First-principles data

r²SCAN+rVV10 run on otherwise H-passivated Si(001)-2×1 surface, reaction PH2* + H* → PH* + H2(g) (elimination from an adsorbed fragment; the group's H leaves with the other site's H) at the two atoms of one dimer (Ge-PH2 and Ge-H), periodic surface cell, 2.36 nm² finished: H-H distance at the transition state (a bond that the reaction forms) = 0.78 Å, P-H distance at the transition state (a bond that the reaction breaks) = 2.34 Å, Ge-H distance at the transition state (a bond that the reaction breaks) = 2.45 Å, lower bound on the transition state's imaginary frequency = 282 cm-1
r²SCAN+rVV10 run on otherwise H-passivated Si(001)-2×1 surface, reaction BH2* + H* → BH* + H2(g) (elimination from an adsorbed fragment; the group's H leaves with the other site's H) at the two atoms of one dimer (Si-BH2 and Si-H), periodic surface cell, 2.36 nm² finished: H-H distance at the transition state (a bond that the reaction forms) = 0.85 Å, B-H distance at the transition state (a bond that the reaction breaks) = 1.79 Å, Si-H distance at the transition state (a bond that the reaction breaks) = 2.13 Å, lower bound on the transition state's imaginary frequency = 475 cm-1
r²SCAN+rVV10 run on Ge(100)-(2×1), with one H on each dimer atom, reaction Ge-H* + SiH3Me → Ge-SiH2Me* + H2 (SiH3Me = methylsilane), 1.28 nm² cell (remark: other bonds change too) finished: H-H distance at the transition state (a bond that the reaction forms) = 0.84 Å, Si-Ge distance at the transition state (a bond that the reaction forms) = 3.71 Å, Ge-H distance at the transition state (a bond that the reaction breaks) = 2.16 Å, Si-H distance at the transition state (a bond that the reaction breaks) = 1.90 Å, lower bound on the transition state's imaginary frequency = 396 cm-1, zero-point correction to the transition-state energy (relative to the separated reactants) = 0.00 eV
r²SCAN+rVV10 run on amorphous SiO2 with 4.1 OH per nm², reaction O-H* + SiH3(nBu) → O-SiH2(nBu)* + H2 (SiH3(nBu) = butylsilane), 1.45 nm² cell (remark: one patch of a glass that a learned potential made; the slab has a lower form) finished: H-H distance at the transition state (a bond that the reaction forms) = 1.04 Å, Si-O distance at the transition state (a bond that the reaction forms) = 1.85 Å, O-H distance at the transition state (a bond that the reaction breaks) = 1.18 Å, Si-H distance at the transition state (a bond that the reaction breaks) = 1.71 Å, lower bound on the transition state's imaginary frequency = 850 cm-1, zero-point correction to the transition-state energy (relative to the separated reactants) = -0.08 eV